formula & space group & system & theory & remark & result \\
\hline
rutile GeO2 & P42/mnm & Os on Ge's site, charge 0, spin 1, about D2h symmetry & r²SCAN on HSE06 geometries & - & total germanium spin population 0.01 electrons; total oxygen spin population 0.60 electrons; total osmium spin population 1.39 electrons \\
gas-phase reaction MoH2Cp2 + Si(NH2)4 → MoH(NHSi(NH2)3)Cp2 + H2 & - & second reactant: a molecular model of an amino group; surface modeled: silicon nitride & transition-state theory with Eckart tunneling on ωB97M-V//ωB97X-D3(BJ) & not checked against measurements & log10 of the high-pressure-limit rate constant (cm³ molecule⁻¹ s⁻¹) at 100 °C -55.0; log10 of the high-pressure-limit rate constant (cm³ molecule⁻¹ s⁻¹) at 200 °C -46.5; log10 of the high-pressure-limit rate constant (cm³ molecule⁻¹ s⁻¹) at 300 °C -41.0; log10 of the high-pressure-limit rate constant (cm³ molecule⁻¹ s⁻¹) at 400 °C -37.1 \\